Calculated properties

gamma′-Fe$_4$N (Pm$\bar{3}$m), transition: Curie | r²SCAN linear response | Curie-Weiss temperature from linear response: 2110 K | linear-response magnon bandwidth W: 553 meV | D$_{sw}$ (linear response): 411 meV Å²
Sr$_2$LaMn$_2$O$_7$ (I4mm), transition: Curie | PBE linear response | Curie-Weiss temperature from linear response: 6 K
ZrVF6 (Fm-3m), transition: Néel | r²SCAN linear response | Curie-Weiss temperature from linear response: -32 K
orthorhombic YFeO$_3$, transition: Néel | r²SCAN linear response | Curie-Weiss temperature from linear response: -803 K | linear-response magnon bandwidth W: 99 meV | spin-wave velocity (linear response): 34.2 km s⁻¹
Mn$_3$Cu$_3$SiAs$_2$ (P$\bar{6}$2m), transition: Néel | PBE linear response | Curie-Weiss temperature from linear response: -948 K
Sr$_2$Fe$_4$Cr$_2$O$_{11}$ (C2), transition: Néel | r²SCAN linear response | Curie-Weiss temperature from linear response: -1162 K
RbKV$_2$H$_6$ (P$\bar{6}$m2), transition: Néel | r²SCAN linear response | Curie-Weiss temperature from linear response: -1379 K | linear-response magnon bandwidth W: 319 meV | spin-wave velocity (linear response): 124.2 km s⁻¹
MnO (Pm), transition: Néel | r²SCAN linear response | Curie-Weiss temperature from linear response: -1207 K [observed: MnO (fcc, Fm-3m): Curie-Weiss temperature -610 K]
AgIr(PO4)2 (C2/m) | r²SCAN linear response | Curie-Weiss temperature from linear response: -12 K
Cu3Fe5S8 (Pmc21) | r²SCAN linear response | Curie-Weiss temperature from linear response: -866 K
V3O4 (I41md), transition: Néel | r²SCAN linear response | Curie-Weiss temperature from linear response: -97 K | linear-response magnon bandwidth W: 236 meV
CaVHO$_2$ (P4/mmm), transition: Néel | PBE+U linear response | Curie-Weiss temperature from linear response: -648 K | linear-response magnon bandwidth W: 195 meV | spin-wave velocity (linear response): 75.9 km s⁻¹
CsCoFeO$_4$ (I$\bar{4}$), transition: Curie | r²SCAN linear response | Curie-Weiss temperature from linear response: -2233 K | linear-response magnon bandwidth W: 306 meV
CaMn$_2$Sb$_2$ (I4/mmm) | r²SCAN linear response | Curie-Weiss temperature from linear response: -2062 K
Co$_3$Ni (P6$_3$/mmc), transition: Curie | PBE linear response | Curie-Weiss temperature from linear response: 1993 K | linear-response magnon bandwidth W: 819 meV
MnCr$_2$O$_6$ (P4$_2$/mnm), transition: Curie | PBE linear response | Curie-Weiss temperature from linear response: 131 K